| Formula | Space group | Theory | Remark | Result |
|---|---|---|---|---|
| Ba2Ce3Se8 | C2/m | r2SCAN+rVV10 | - | V/N 34.8 Å3/atom |
| orthorhombic Sr2AgHfS5 | Cmc21, orthorhombic | r2SCAN | - | ρλ along the worst axis 797 ×10⁻¹⁶ Ω m² |
| tetragonal La2Rh4BiSb3 | P-4m2, tetragonal | r2SCAN | - | number of electrons in occupied 5d states per La atom 2.1; lanthanum 5d band centre (filled states only, Fermi level at zero) -2.38 eV; number of electrons in occupied 4f states per La atom 0.2; lanthanum 4f band centre (filled states only, Fermi level at zero) -1.73 eV; number of electrons in occupied 4d states per Rh atom 8.5; rhodium 4d band centre (filled states only, Fermi level at zero) -2.58 eV |
| orthorhombic La2Ni3 | Immm, orthorhombic | r2SCAN | - | elastic stiffness C44 -3.8 GPa; elastic stiffness C55 5.6 GPa; elastic stiffness C66 47.5 GPa |
| monoclinic KS3 | P21/c, monoclinic | r2SCAN+rVV10 | - | elastic stiffness C46 -0.6 GPa |
| orthorhombic Ba3Au2Ge2 | Immm, orthorhombic | r2SCAN | - | mean Ba Bader volume 29.6 Å³; mean Au Bader volume 38.6 Å³; mean Ge Bader volume 28.2 Å³ |
| tetragonal ordered Ba0.75Sr0.1875Ca0.0625 | P4/mmm, tetragonal | r2SCAN | - | modulus of elasticity in shear 4.1 GPa; Young's modulus of elasticity 10.8 GPa; Poisson ratio 0.32; D_calc 3.17 g/cc; inverse volume compressibility 9.7 GPa; universal elastic anisotropy index 5.3 |
| monoclinic FrVP2S7 | C2, monoclinic | r2SCAN+rVV10 | - | shortest P–S distance 2.01 angstrom; shortest V–S distance 2.42 angstrom; shortest Fr–S distance 3.58 angstrom |
| trigonal TlBiVBr6 | P-31c, trigonal | r2SCAN+U+rVV10 | - | magnetization M 0.00 Bohr magnetons per atom |
| tetragonal PrBiCu2O2S2 | P4mm, tetragonal | r2SCAN | 4f levels left out | formation energy relative to the convex hull 0.0 meV atom⁻¹; D_calc 7.28 g/cc; formation enthalpy with spin-orbit coupling -1.421 eV atom⁻¹ |
| monoclinic K2Te4O9 | P21/c, monoclinic | r2SCAN | - | electronic band gap at the r2SCAN level without SOC 3.42 eV |
| monoclinic Sr2Mg3Ir2 | C2/m, monoclinic | r2SCAN | - | elastic stiffness C46 1.8 GPa |